{"formula": "Rh3TmB2", "sg": "P6/mmm", "xc": "DFT (r2SCAN)", "width of hyperbolic range [eV]": 0.00, "mean interband ε2 from 800 to 2500 nm": 32}
{"formula": "Au5PtLa6", "sg": "Immm", "xc": "DFT (r2SCAN)", "width of hyperbolic range [eV]": 0.00, "mean interband ε2 from 800 to 2500 nm": 23}
{"formula": "BiAu2", "sg": "I4/mmm", "xc": "DFT (r2SCAN)", "width of hyperbolic range [eV]": 0.00, "mean interband ε2 from 800 to 2500 nm": 37}
{"formula": "AuAg3Ca3", "sg": "R-3", "xc": "DFT (r2SCAN)", "width of hyperbolic range [eV]": 0.00, "mean interband ε2 from 800 to 2500 nm": 42}
{"formula": "Al7PtSr2", "sg": "P-4m2", "xc": "DFT (r2SCAN)", "width of hyperbolic range [eV]": 0.00, "mean interband ε2 from 800 to 2500 nm": 27}
{"formula": "PtCoW2", "sg": "I4/mmm", "xc": "DFT (r2SCAN)", "width of hyperbolic range [eV]": 0.00, "mean interband ε2 from 800 to 2500 nm": 55}
{"formula": "Al5Ti3", "sg": "Pmmm", "xc": "DFT (r2SCAN)", "width of hyperbolic range [eV]": 0.00, "mean interband ε2 from 800 to 2500 nm": 34}
{"formula": "AgCu8Ca3", "sg": "R3m", "xc": "DFT (r2SCAN)", "width of hyperbolic range [eV]": 0.00, "mean interband ε2 from 800 to 2500 nm": 41}
{"formula": "MnRh5Ir2", "sg": "I4/mmm", "xc": "DFT (r2SCAN)", "width of hyperbolic range [eV]": 0.00, "mean interband ε2 from 800 to 2500 nm": 108}
{"formula": "Ca2Cu3Si2", "sg": "C2/m", "xc": "DFT (r2SCAN)", "width of hyperbolic range [eV]": 0.00, "mean interband ε2 from 800 to 2500 nm": 27}
{"formula": "NiAuBi2", "sg": "P-3m1", "xc": "DFT (r2SCAN)", "width of hyperbolic range [eV]": 0.00, "mean interband ε2 from 800 to 2500 nm": 55}
{"formula": "Pd5InAl4", "sg": "P4/mmm", "xc": "DFT (r2SCAN)", "width of hyperbolic range [eV]": 0.00, "mean interband ε2 from 800 to 2500 nm": 8.4}
{"formula": "Sc2Pt4ZnSi3", "sg": "P-4m2", "xc": "DFT (r2SCAN)", "width of hyperbolic range [eV]": 0.00, "mean interband ε2 from 800 to 2500 nm": 32}
{"formula": "In7CuBa2", "sg": "P-4m2", "xc": "DFT (r2SCAN)", "width of hyperbolic range [eV]": 0.00, "mean interband ε2 from 800 to 2500 nm": 27}
{"formula": "Yb2Pd6In13", "sg": "C2/m", "xc": "DFT (r2SCAN)", "width of hyperbolic range [eV]": 0.00, "mean interband ε2 from 800 to 2500 nm": 52}
{"formula": "NdMg5Ni", "sg": "Cmcm", "xc": "DFT (r2SCAN)", "width of hyperbolic range [eV]": 0.00, "mean interband ε2 from 800 to 2500 nm": 57}